DFT results

Crystal  System  Theory  Remark  Ionisation energy from the bulk band edge (mean of both faces) [eV]
free-standing HfO$_2$ slab (parent phase: monoclinic P21/c, orientation: ($\bar{1}$11), cation layers: 5)  with 5 H2O taken up on each face per 44 Å² cell  r2SCAN+rVV10  the same calculation in HSE06 missed its lab check; some molecules are loosely bound and turn easily; sensitive to the arrangement of H; the k-mesh can miss a band edge  6.55
free-standing Hf$_{0.5}$Zr$_{0.5}$O$_2$ slab (parent phase: monoclinic P21/c, orientation: ($\bar{1}$01), cation layers: 8)  Hf and Zr in alternate planes, at -1.5% biaxial strain, bare  r2SCAN+rVV10  the same calculation in HSE06 missed its lab check; the k-mesh can miss a band edge  6.81
a free-standing (112) film of 8 cation layers cut from tetragonal (P42/nmc) ZrO2  indexed on a 3.6 × 3.6 × 5.2 Å cell, with 5 H2O taken up on each face per 37 Å² cell  r2SCAN+rVV10  the same calculation in HSE06 missed its lab check; it may have no barrier to the lower form; some molecules are loosely bound and turn easily; sensitive to the arrangement of H; only metastable; the k-mesh can miss a band edge  6.01